Al0.67Sc0.33N with 2.08% of anion sites occupied by As, in the layered hexagonal form held flat, unstressed, disorder represented by a single Al32Sc16N47As quasirandom cell
functional: DFT (r2SCAN)
remark: not checked against measurements
lattice constant a: 3.443 Å
unit-cell parameter c: 4.358 Å

rock salt Zn0.67Mg0.33O with Se on 8.33% of the anion sites, stress-free, one quasi-random Zn32Mg16O44Se4 cell
functional: DFT (PBEsol)
remark: not checked against measurements
lattice constant a: 4.381 Å